First-principles data

| crystal | symmetry | system | method | theoretical band-gap energy [eV] | measured |
|---|---|---|---|---|---|
| CaRuSn | - | thin (100)-oriented layer, film thickness ~9 Å, plane indexed on the ordered lattice, Y replacing the outermost Ca atoms | HISS | 0.0 | - |
| Y6Al2O | Fm-3m | - | HSE06 | 0.0 | - |
| MgHg2STe2 | P1, no. 1 | - | HISS | 1.2 | - |
| Pd2NiTe4 | C2/m, no. 12 | (110) face, 7.6 Å slab | HSE06 | 0.0 | - |
| V3Fe2 | P4/mmm, no. 123 | (110) face, 8.1 Å slab | PBEsol | 0.0 | - |
| Ba3RuN3 | P63/m | (0001) surface, 5.5 Å film | PBEsol | 0.0 | - |
| Au4InSnSb2 | I4/mmm, no. 139 | (100) face, 5.6 Å slab | optB88-vdW | 0.0 | - |
| Hf5Zn | P4/mmm, no. 123 | (110) face, 8.9 Å slab | HSE06 | 0.0 | - |
| InAlO3 | Pnma, no. 62 | (100) face, 5.2 Å slab | HSE06 | 3.0 | - |
| Ag3Sn | P63/mmc, no. 194 | (10-10) face, 10.3 Å slab | HSE06 | 0.0 | bulk Ag3Sn (Pmmn): band gap 0 eV (a metal, no gap) |
| YSc3GaN5 | Imm2, no. 44 | - | evGW0@PBEsol | 1.3 | - |
| LaAu | - | thin (001)-oriented layer, thickness of about 9 Å, with substitution of the outermost Au by Ag | v2-sregTM | 0.0 | - |
| Hf8AlGa3S2 | P1 | - | PBEsol | 0.0 | - |
| Ti5MoMn6 | Immm, no. 71 | - | HISS | 0.0 | - |
| InSbSeTe2 | R-3m, no. 166 | two-dimensional crystal, 2-layer stack | rev-vdW-DF2 | 0.4 | - |
| Pd5SnSe2 | I4/mmm, no. 139 | - | HSE06+D3(BJ) | 0.0 | - |